formula  symmetry  system  theory  remark  result
Ni2SiO4  Fd-3m, #227  ε = -1.5% along [111], all other strain components zero  PBEsol  -  effective mass of electrons 1.05 m_e
delta-Pd2Al3  -  uniaxially strained by -2% along [1-100]  MEAM (force field)  -  atomic volume 14.8 A^3/atom
MoCu2Al  P4/mmm, #123  -  PBEsol  -  lowest Γ-point phonon frequency excluding acoustic modes (imaginary reported as negative) 152.5 cm-1
C10H22  P-1, #2  -  SOGGA  -  calculated VBM–CBM gap 6.39 eV
Ta2MnS2Se4  P3m1, #156  FM ordering  rev-vdW-DF2  -  density of electronic states g(E) within roughly 0.4 eV on either side of the Fermi level 0.657 states/eV per atom; spin polarization P close to the Fermi level -8.61 %; maximum site-projected spin moment 2.576 Bohr magnetons
Mo4Se6TeS  P1, #1  -  r²SCAN+D3(BJ)  -  density of electronic states g(E) within roughly 0.4 eV on either side of the Fermi level 0.252 states/eV per atom
Ca2Au2Ga3Al  Cm, #8  uniaxially strained by +3.6% along [100]  PBEsol  -  atomic volume 19.8 A^3/atom
InGa2NSb2  Cm, #8  -  r²SCAN  -  formation energy per atom -0.03 eV/atom
W4Se5S3  Cm, #8  uniaxially strained by -1.5% along [010]  r²SCAN+D3(BJ)  -  largest S–ligand distance in the first coordination shell 2.410 angstrom; mean lateral strain ε_lat 0.280 %
PbS3  P21/m, #11  at p = 3 GPa  r²SCAN+rVV10  doubtful: the gap is so narrow that the bands may be crossed or inverted  calculated Eg^dir 0.155 eV
BiZnSbO  P4/nmm  -  MACE-MPA-0 (machine-learned potential)  -  formation energy per atom -0.52 eV/atom
Sc3TaSn2  P-3m1, #164  -  MGGAC  -  density of electronic states g(E) within roughly 0.2 eV on either side of the Fermi level 0.877 states/eV per atom